Simulation summary

Ag₃PdTi₄ (space group P4/mmm, no. 123), on the lattice of Sc4PdAg3 | r2SCAN | N(E) within ~0.2 eV of EF: 0.881 states/eV per atom | spin polarisation near the Fermi level: 13.98 % | maximum site-projected spin moment: 1.236 μB
HfRuRhGa (space group F-43m) | HISS | N(E) within ~0.2 eV of EF: 0.034 states/eV per atom | Hill shear modulus: 133.4 GPa | VRH Young's modulus: 335.6 GPa | C11: 403.3 GPa | C12: 144.5 GPa | C44: 136.2 GPa